First-principles data

According to HSE, a vacancy of O in alpha-SnO [P4/nmm] (net spin 0 μB at charge +2 and 1 μB at charge +1) (remark: one charge is never the lowest (negative U); the carrier changes its orbital on the way; from an extrapolated curve; such barriers missed their lab check, and real ones can be far lower) has an Eb,n (classical, CC diagram, q = +2 before capture) of 0.05 eV, an activation barrier for capture of an electron at charge +2, Marcus model of 0.04 eV and a nonradiative hole capture barrier in the Marcus approximation, charge state +1 before capture of 0.03 eV.
According to DD-PBE0 on HSE06 geometries, the Si(Hf)–Si(Hf) pair in monoclinic HfO2 (charge -1, spin 1/2, about C1 symmetry, nucleus: O with 1 Si at 1.68 Å and 2 Hf at 2.10 to 2.18 Å, 1.68 Å from the atom with the most spin) (remark: this charge is never the stable one) has a ¹⁷O isotropic hyperfine coupling constant of -49.5 MHz, an anisotropic part b of the ¹⁷O hyperfine interaction (A∥ = a_iso + 2b) of -9.65 MHz, a ¹⁷O NQCC of -2.92 MHz and a Voronoi spin population of the atom of 0.057 electrons.
According to DD-r²SCAN, Mo(Si) in 3C-SiC (net spin moment: 1 μB for charge +1, 2 μB for charge 0) (remark: such values missed their lab check) has a full width at half maximum of the emission band at 0 K for electron capture at charge +1 of 0.40 eV and an emission FWHM at 0 K for hole capture in charge state 0 of 0.40 eV.
At the PBEsol on r²SCAN+rVV10 geometries level, a (100) superlattice of anatase TiO2 and SnO2 (2 and 2 cation planes in turn, stress-free, space group Pmna, the ideal anatase cell's axes) (remark: this method missed its lab check) shows an electronic dielectric constant along a of 5.07, an ion-clamped dielectric constant along b of 5.01 and an optical dielectric constant along the c axis of 5.07.
According to HSE06 ΔSCF, an O atom (bonded to 2 Si at 1.65 Å with an angle of 127°; 2.5 Å from the defect's centre; 1.4 Å into the Si0.5Ge0.5 from the interface) at interstitial H (charge 0; spin moment 1 μB; 0.6 Å into the amorphous SiO2 from the interface) in a stack of SiO2/Si0.5Ge0.5(001) strained to Si (remark: atoms' shifts narrowly missed their lab check; one small model of the interface; the alloy is an ordered stand-in; the mean of any spin-split line; includes a wider rearrangement of the stack) has a change in the same atom's O 1s binding energy on introducing the defect of 0.28 eV.
According to optB86b-vdW on r²SCAN geometries, Mg migration by the vacancy mechanism in Ti2AlC [P63/mmc] (on Al's site, paired with a vacancy of Al) (remark: the same calculation in r2SCAN missed its lab check; diffusion in real samples may be far faster) has an activation energy of diffusion with equilibrium vacancies, referenced to bulk Al of 3.79 eV.
According to HSE, Co on B's site in Al7BN8 [Cm] (an ordered alloy) has a nearest-neighbour distance dNN of Co (neighbour: N), charge -2 of 2.11 Å and a Co displacement from the ideal lattice site, charge state -2 of 0.16 Å.
According to r²SCAN+rVV10//rev-vdW-DF2, the reaction ZrCpCl3(g) + 2 SiH3CH3(g) → ZrSi2(s) + CpH(g) + 2 CH4(g) + 3 HCl(g) (remark: this method missed its lab check, putting depositions too far uphill) has an electronic energy of reaction of 3.06 eV, a reaction free energy ΔG(T = 200 °C, pi = 1 bar for each gas) of 1.54 eV, a reaction free energy ΔG(T = 300 °C, pi = 1 bar for each gas) of 1.21 eV and a reaction free energy ΔG(T = 400 °C, pi = 1 bar for each gas) of 0.89 eV.
According to rev-vdW-DF2, N2O adsorbed on Rh(111) precovered with 3.0 PF3 per nm² (1.01 nm² cell) has a shortest N–Rh bond length between adsorbate and surface of 1.99 Å, a N–N bond length in the adsorbate of 1.14 Å and a N-O bond length of the adsorbed species of 1.19 Å.
At the DD-PBE0 on HSE06 geometries level, Pb(Zr) in monoclinic ZrO2 (charge +1, spin 1/2, about C1 symmetry, nucleus: Zr with 7 O at 2.08 to 2.23 Å, 2.08 Å from the atom with the most spin) shows a quadrupole interaction constant eQV_zz/h for zirconium-91 of -34.6 MHz and a Voronoi spin population of the atom of -0.019 electrons.
At the PBEsol ΔSCF on r²SCAN+rVV10 geometries level, an Al atom (in CH3Al; bonded to C, and to 3 Co of the surface) of reacted AlHMe2 (split into CH3Al (on Co), H (on Co) and CH3 (on Co)) on clean Co(0001) surface (surface concentration Γ = 1.19 nm⁻²) (remark: not checked against measurements; other products may be lower) shows a core-level Al 2p3/2 binding-energy shift (relative to Al bonded to H and 2 C in gaseous AlHMe2, after adding the adsorbate-free surface's work function) of -2.14 eV.
According to r²SCAN+rVV10, a neutral Pb atom on Si's site in hydrogen-terminated Si(001)-2×1 surface, in-plane strain +1.5% (positive = tensile) (periodic surface cell, 2.44 nm²) has an average Pb–host bond length for Pb in the sixth atomic layer of 2.59 Å and a mean host–Pb bond length for substitutional Pb in the ninth atomic layer of 2.59 Å.
At the r²SCAN with semicore states level, an In atom (bonded to 5 O at 2.07 to 2.17 Å) (the higher in coupling of 2 such) in amorphous In-Ga-Zn oxide (In:Ga:Zn = 2:3:1) (defect-free, quenched sample 5) (remark: such values missed their lab check, which had only other elements; a learned potential made the glass) shows a QCC C_Q for In-115 of 173 MHz.
According to PBEsol on HSE06 geometries, Bi(La) in A-La2O3 (charge +1, spin 1/2, about C3v symmetry, nucleus: O with 1 Bi at 2.14 Å and 3 La at 2.42 to 2.43 Å, 2.75 Å from the atom with the most spin) (remark: this charge is never the stable one) has a ¹⁷O isotropic hyperfine coupling constant of 1.81 MHz, an anisotropic part b of the ¹⁷O hyperfine interaction (A∥ = a_iso + 2b) of -1.97 MHz, a ¹⁷O NQCC of -3.60 MHz and a Voronoi spin population of the atom of 0.010 electrons.
At the HSE06 (partly with r²SCAN force constants) + T-matrix and Boltzmann transport level, B(i) in B3 AlP (q = +1, defect density 1×10²⁰ cm⁻³, without phonon-carrier scattering) (remark: the same calculation in r2SCAN missed its lab check on dopants that give free carriers; the defect's scattering is probably a little low; from a small supercell, whose images affect the defect strongly) shows a κL at 200 K of 66.6 W m-1 K-1, a κL at 400 K of 37.7 W m-1 K-1 and a κL at 600 K of 27.0 W m-1 K-1.
According to r²SCAN, an O atom (bonded to 3 In; 3.38 Å from the defect) at an O vacancy holding one H (charge -1; as H on metal; the missing O was bonded to 2 In and 2 Ga; nearest metals Ga at 1.8 Å, In at 2.3 Å, In at 2.6 Å, Ga at 3.4 Å and Ga at 3.5 Å) in amorphous In-Ga mixed oxide with a molar In-to-Ga ratio of 3:1 (remark: not checked against measurements; a learned potential made the glass; the structure isn't a minimum in HSE06; it may ionize in a larger cell; metals trap two of the electrons, and in HSE06 such forms are almost never as stable as charge +1; includes a lasting rearrangement of the glass; without the cell's charged background, about 0.2 eV higher per unit of positive charge; with the core hole its sign may differ) has an initial-state O 1s core-level binding energy shift relative to the O average in the defect-free film of -0.09 eV and an initial-state O 1s core-level shift (CLS) from the same atom's binding energy in the pristine structure of -0.15 eV.
According to r²SCAN+rVV10, one Nb atom on free-standing monolayer 1H-MoTe2 with one Te vacancy in the upper face (remark: not checked against measurements; the top is a crossing of two electronic states; assumes that the spin changes freely; leaving the opening costs more) has an Eb for penetration through the sheet, from the most stable site of 3.80 eV.
At the r²SCAN level, the recoil ejection of H from the surface of clean Si(100)-p(2×2) buckled-dimer surface after addition of 3.4 HBr per nm² (outward normal impulse on the hydrogen atom, bound to 1 surface silicon atom and recessed 0.62 Å from the highest atom, 1.18 nm² simulation cell at 0 K) (remark: Bader's method divides the host's own bonds unreliably) shows a mean Bader charge on the bonded Si neighbors before the kick of 0.69 e.
At the r²SCAN+rVV10 on rescaled rev-vdW-DF2 geometries level, one Hf atom filling a single Si vacancy in the uppermost plane of the Co/Si-terminated CoSi2 (110) facet (remark: the same calculation in rev-vdW-DF2 missed its lab check on pure metals) shows a substitution energy of Hf for Si relative to bulk Hf and bulk Si of -0.03 eV and an E_seg (vs. equivalent site 3.8 Å deep, negative when this site is preferred) of -0.54 eV.
According to HSE, an In atom (bonded to 3 O at 2.00 to 2.27 Å and 1 N at 2.09 Å; bonded to the added N; 0.1 Å into the amorphous SiO2 from the interface) at an O vacancy with added N (charge -1; 1.3 Å into the amorphous InGaZnO4 from the interface) in a stack of amorphous SiO2 on amorphous InGaZnO4 (remark: one small model of the interface) has an IAO atomic charge of indium in the electronic ground state of 1.20 e.
According to transition-state theory on PBEsol, isolated Cu_ad on Pt(111) with a 1/4 ML I adlayer (remark: not checked against measurements; the search for paths was incomplete; the added element's arrangement is assumed; the prefactor is assumed, and may be tenfold off) has a per-path rate constant for hopping in the lowest-barrier direction at 25 °C of 7e+06 s⁻¹, a per-path rate constant for hopping in the lowest-barrier direction at 100 °C of 1.4e+08 s⁻¹, a per-path rate constant for hopping in the lowest-barrier direction at 250 °C of 4.4e+09 s⁻¹ and a per-path rate constant for hopping in the lowest-barrier direction at 400 °C of 3.2e+10 s⁻¹.
At the PBEsol ΔSCF on r²SCAN+rVV10 geometries level, a C atom (in C14H18Ru; bonded to 3 H and C; one of 2 alike) of reacted Ru(EtCp)2 (rearranged) on clean Ru(0001) surface (surface concentration Γ = 0.99 nm⁻²) (remark: not checked against measurements; other products may be lower; the hole is probably overscreened in this small cell; a charge-transfer final state, so the main line may lie higher) shows a core-level C 1s binding-energy shift (relative to C bonded to 3 H and C in gaseous Ru(EtCp)2, after adding the adsorbate-free surface's work function) of 0.25 eV.
According to RPBE on r²SCAN+rVV10 geometries, one Re atom on free-standing monolayer 1H-MoS2 with O in place of both S atoms of one column (remark: not checked against measurements) has an Eb for penetration through the sheet, from the most stable site of 3.26 eV.
According to r²SCAN with a full core hole, an O atom (neighbours Ga at 1.83 Å (which has 4 O), Ga at 1.85 Å (4 O), Ga at 1.98 Å (5 O)) in amorphous In-Ga mixed oxide with a molar In-to-Ga ratio of 1:5 (non-defective cell, melt-quench realization 1, spectrum broadened by 1 eV, photon energies calibrated using the experimental ZnO peak) (remark: not checked against measurements; a learned potential made the glass) has an O K-edge absorption intensity at the top of peak 1 of 2 (as a cross section) of 1.34 Mb and a σ_peak (O K-edge, 2nd of 2 peaks) of 0.58 Mb.
At the r²SCAN+rVV10 level, a (111) superlattice of rock-salt MgO and ZnO (2 and 2 cation planes in turn, stress-free, space group R-3m) (remark: not checked against measurements) shows a ⟨Mg–X⟩ bond length of 2.096 Å, a smallest nearest-neighbor distance around Mg of 2.089 Å, an effective coordination number (ECoN) of Mg of 6, a largest magnesium shift from the ideal position of 0.01 Å, a ⟨Zn–X⟩ bond length of 2.128 Å and a smallest nearest-neighbor distance around Zn of 2.123 Å.
According to GGA-PBEsol, the band of the Ga-O stretch of O bonded to Ga and Si (one mode per cell) at the reacting site after the step O-SiH2(NEt2)* + H2O → O-SiH2(OH)* + HNEt2 (earlier: SiH2(NEt2)2 binds at O-H and loses NEt2 as HNEt2) on amorphous InGaZnO4 with 6.9 OH per nm² (1.2 nm² cell) (remark: such values missed their lab check in r2SCAN+rVV10; one small patch, and a learned potential made the glass; the product may have lower forms) has a harmonic wavenumber of 516 cm-1.
According to PW6B95-D3(BJ)//ωB97X-D3(BJ), the gas-phase ligand exchange WH2Cp2 + SiH3N(CH3)2 → WH(N(CH3)2)Cp2 + SiH4 (remark: not checked against measurements; part of the path wasn't followed, so the barrier may be higher) has a ΔH‡(298 K) relative to separated reactants on the singlet surface of 219.1 kJ mol⁻¹.
At the LDA level, Mg,Ta-codoped polar orthorhombic Hf0.5Zr0.5O2 (Pca2₁) with 3.12% Mg and 6.25% Ta on the cation sites (zero stress, single Zr15Hf14Ta2MgO64 SQS, single domain, axis 1 ∥ long axis, axis 3 ∥ P (fluorite reference)) (remark: not checked against measurements) shows a piezoelectric charge constant d33 of -3.0 pm/V, a piezoelectric charge constant d31 of -1.5 pm/V, a piezoelectric charge constant d32 of -2.2 pm/V, a piezoelectric charge constant d15 of -1.9 pm/V, a piezoelectric charge constant d24 of 8.4 pm/V and an effective d33,f of a film clamped by its substrate, along c of -4.21 pm/V.
At the HSE06 (partly with r²SCAN force constants) + T-matrix level, V_Be in wurtzite BeO (charge state -2) (remark: not checked against measurements; the defect's scattering is probably a little low; a charged defect's resonance can depend on the cell's size; a lower structure may have been missed; this charge state may not be the stable one) shows a lowest resonance frequency of phonon scattering from scattering phase shifts, sharp and broad resonances alike of 9.8 THz.
According to PBEsol on rescaled r²SCAN geometries, the bound Cl–vacancy pair, with the vacancy on the P site, in MoP (molybdenum phosphide) [P-6m2] (Cl coordinated by 6 Mo and 2 P, vacancy formation energy included, Cl from HCl releasing H2, removed P referenced to elemental P) (remark: not checked against measurements) has a solution energy E_sol excluding zero-point energy of 3.99 eV and an E_sol incl. r2SCAN ZPE of 4.00 eV.
At the binary-encounter-Bethe (BEB) theory on G0W0 levels//ωB97X-D3(BJ) level, gaseous GeH3(OtBu) (name: (tert-butoxy)germane) (remark: not checked against measurements) shows an electron energy at the ionization cross section maximum of 73 eV.
At the r²SCAN ΔSCF on HSE06 geometries level, a Si atom (bonded to 1 O at 1.68 Å and 3 Si at 2.32 to 2.36 Å; bonded to the added O; 1.0 Å into the Si from the interface) at a Si dangling bond (backed by three Si, a centre of the Pb family) with added OH (charge 0; 0.7 Å into the Si from the interface) in a stack of Si4O5N2 on (001)-oriented Si (remark: atoms' shifts narrowly missed their lab check; one small model of the interface; the frozen core made Si's shifts 12% too large in test molecules) shows a change in the same atom's Si 2p binding energy on introducing the defect of 0.67 eV.